DFT results

formula & space group & system & functional & remark & surface energy [J/m²] \\
\hline
La3Pt3Ni & Imm2 & (100) surface, 10.1 Å film & HSE & doubtful: it includes the strain energy of another functional's geometry & 1.12 \\
MgScS$_{2}$(11$\bar{2}$0) slab & #166 & film thickness 9.0 Å & PET-OMat-S (machine-learned potential) & - & 0.91 \\
Ti2Co2NiSi4 & P-3m1 & (11-20) surface, 3.8 Å film & MACE-MPA-0 (machine-learned potential) & - & 1.57 \\
Mg$_{4}$RhAu$_{2}$Ag(11$\bar{2}$0) slab & #166 & film thickness 9.1 Å & r²SCAN & - & 1.07 \\
LiLaAg$_{2}$P$_{2}$(10$\bar{1}$0) slab & #164 & film thickness 11.1 Å & GGA-PBEsol & - & 1.30 \\
KLiS(11$\bar{2}$0) slab & #194 & film thickness 6.2 Å & PET-OMat-S (machine-learned potential) & - & 0.47 \\
Ag4Zn3 & I4/mmm & (100) surface, 7.6 Å film & HSE & doubtful: it includes the strain energy of another functional's geometry & 0.98 \\
La4AuBr5 & C2/m & (010) surface, 8.1 Å film & r2SCAN+SOC & doubtful: it includes the strain energy of another functional's geometry & 0.58 \\